Computed values

We ran HSE06 on tetragonal Fr2MnCl5 (space group I4mm) and found that its sizes of the largest moments within atomic spheres (Mn) is 3.69 μB.

We ran r2SCAN on 119Sn Mössbauer spectroscopy of orthorhombic Ba2CaAlSn2 (space group Ibam) and found that its isomer shift against CaSnO3 or SnO2 (Sn) is 1.89 mm/s, its quadrupole splitting (Sn) is 1.32 mm/s, its field gradient Vzz (Sn) is -15.3 ×10²¹ V/m² and its field gradient's asymmetry (Sn) is 0.52.

When RhPd3Pt2 (space group P4/mmm) is calculated with r2SCAN, the sizes of spin moments (with spin-orbit coupling, Rh) is 1.18 μB, the sizes of spin moments (with spin-orbit coupling, Pt) is 0.17 μB and the net spin moment (with spin-orbit coupling) is 2.42 μB per formula unit.

When orthorhombic Cs4AuF (space group Cmcm) is calculated with r2SCAN, the formation energy is -1.02 eV/atom.